Al$_{0.83}$Sc$_{0.17}$N:Lu (4.17 cat%), layered hexagonal structure with the layers fixed flat, fully relaxed, single Al$_{38}$Sc$_8$Lu$_2$N$_{48}$ SQS | r2SCAN+rVV10 | effective coordination number of aluminum 4.6 | average bond length of Al 1.968 angstrom | effective coordination number of lutetium 4.9 | average bond length of Lu 2.146 angstrom | effective coordination number of scandium 4.9 | average bond length of Sc 2.094 angstrom
In-doped wurtzite AlN with In on 8.33% of cation sites, (0001) epitaxial film, +2% biaxial strain, alloy modeled by one Al$_{44}$In$_4$N$_{48}$ SQS | r2SCAN+rVV10 | effective coordination number of aluminum 4.0 | average bond length of Al 1.914 angstrom | effective coordination number of indium 4.0 | average bond length of In 2.127 angstrom | effective coordination number of nitrogen 3.9 | average bond length of N 1.922 angstrom